r2SCAN meta-GGA run on 4H-CSi, N-As pair (N_C–As_Si), 4H polytype, charge 0, Cs symmetry, atom: the defect's N, with 3 Si as neighbours finished: Einstein wavenumber ν̃_E in the stiffest direction with the remaining atoms held fixed = 794 cm-1, single-atom vibrational frequency along the axis of intermediate stiffness with all other atoms frozen = 776 cm-1, single-atom vibrational frequency in the softest direction with all other atoms frozen = 460 cm-1
r²SCAN+rVV10 run on HfO2(001) (monoclinic, hydroxylated, bridging OH at 7.6 nm⁻²), N atom (in C6H16HfN2; bonded to 2 C and Hf) of the adsorbed product of the step O-H* + O-Hf(NEtMe)3* → (O)2Hf(NEtMe)2* + HNEtMe (earlier: Hf(NEtMe)4 binds at O-H and loses NEtMe as HNEtMe), surface coverage 0.95 nm⁻² (remark: the product may have lower forms) finished: N–C bond length = 1.45 angstrom, N–Hf bond length = 2.04 angstrom, z − z(top heavy atom of the adsorbate-free surface) = 2.8 angstrom
r2SCAN meta-GGA run on cuprite (Cu2O), N replacing O (N_O) finished: nitrogen Bader net charge at a total defect charge of -1 = -1.25 e
r²SCAN+rVV10 run on 16-formula-unit anatase TiO2 supercell with 1 Ge substituted for Ti, SG P-4m2, σij = 0, ideal anatase axes, a ≤ b (remark: this method missed its lab check) finished: soft-mode wavenumber along a = 254 cm-1, soft-mode frequency along the b axis = 254 cm-1, wavenumber of the soft transverse optical phonon polarised along c = 336 cm-1, a-axis soft-mode contribution normalized to the a-axis ionic dielectric constant = 0.64, soft-mode fraction of the ionic dielectric constant along b = 0.64, proportion of the ionic dielectric response along c arising from the soft phonon = 0.20
HSE06+rVV10 on r²SCAN+rVV10 geometries run on single Ir adatom on a free-standing pristine 1H-WSe2 monolayer, adatom binding site, substrate supercell of 81 atoms finished: HOMO energy relative to the vacuum level on the atom's side = -5.18 eV, ε_LUMO relative to E_vac on the atom's side = -4.19 eV
optB88-vdW//rev-vdW-DF2 run on CH3C(CH3)CH3 adsorbed on Al-terminated RuAl(100) (remark: the same calculation in rev-vdW-DF2 missed its lab check) finished: ΔE_form (ref. CH4(g) and H2(g)) = 1.76 eV
r2SCAN meta-GGA run on amorphous multicomponent oxide with In, Ga and Zn cations in a mole ratio of 2:1:1, In atom (bonded to 4 O; to 6 O without the defect; 3.24 Å from the defect) at interstitial H (charge -1; as a hydroxyl; nearest metals Ga at 2.5 Å, Ga at 2.6 Å, In at 2.7 Å, In at 2.7 Å and In at 2.8 Å) (remark: not checked against measurements; a learned potential made the glass; metals trap two of the electrons, and in HSE06 such forms are almost never as stable as charge +1; includes a lasting rearrangement of the glass; without the cell's charged background, about 0.2 eV higher per unit of positive charge; with the core hole its sign may differ) finished: initial-state ΔBE(In 1s) vs. the In mean in the defect-free film = 0.94 eV, In 1s binding energy shift without final-state effects, relative to the same atom in the absence of the defect = 0.56 eV
harmonic transition-state theory on RPBE//rev-vdW-DF2 run on reaction MoH2Cp2* + H* → MoH2(Cp)* + CpH* on Mo(110) (remark: the saddle is only one stage's, and another may be higher; DFT didn't follow the whole path) finished: base-10 logarithm of the per-site reverse rate constant in s⁻¹ at 300 °C and unit coverages = -0.1
ωB97M-V//ωB97X-D3(BJ) run on the gas-phase dissociative ionization e⁻ + MnBr → Mn⁺ + Br + 2 e⁻ (remark: not checked against measurements; includes a large, rough spin-orbit shift) finished: 0 K thermochemical limit for the reaction = 10.23 eV
optB88-vdW//rev-vdW-DF2 run on reaction NbH3Cp2* + H* → NbH3(Cp)* + CpH* on Si-terminated NbSi2(10-12) (remark: the same calculation in rev-vdW-DF2 missed its lab check; the saddle is only one stage's, and another may be higher; the barrier may be far too high, as the path may not begin at the reactant's lowest pose; DFT didn't follow the whole path) finished: E_act vs. separately adsorbed reactants = 1.45 eV
HSE06 hybrid DFT run on alpha-quartz O2Si, As replacing Si (As_Si), charge 0, spin 1/2, about C2 symmetry, nucleus: Si with 4 O at 1.61 to 1.63 Å, 3.13 Å from the atom with the most spin, mean of 2 alike (remark: this charge is never the stable one) finished: atomic spin population (Voronoi partitioning) = 0.002 electrons, integrated d spin density inside the atomic PAW sphere = 0.001 electrons
optB88-vdW//rev-vdW-DF2 run on reaction 2 [AlCl3]2(g) + 1/2 [ScCl3]2(g) + 6 H2(g) → Al3Sc(s) + AlCl3(g) + 12 HCl(g) (remark: this method missed its lab check, putting depositions too far uphill) finished: electronic energy of reaction = 16.05 eV, Gibbs reaction energy at 200 °C, all gases at 1 bar each = 12.88 eV, Gibbs reaction energy at 300 °C, all gases at 1 bar each = 12.23 eV, Gibbs reaction energy at 400 °C, all gases at 1 bar each = 11.60 eV